Task: estimate the DFT-r2SCAN result for L10 TiGa (P4/mmm, #123) (r2SCAN structure).
Answer: Sharvin conductance per unit area through the (001) plane 0.613 ×10¹⁵ S/m², Sharvin conductance per unit area through the (100) plane 0.764 ×10¹⁵ S/m², Sharvin conductance per unit area through the (110) plane 0.830 ×10¹⁵ S/m², Sharvin conductance per unit area through the (101) plane 0.745 ×10¹⁵ S/m² and Sharvin conductance per unit area through the (111) plane 0.816 ×10¹⁵ S/m²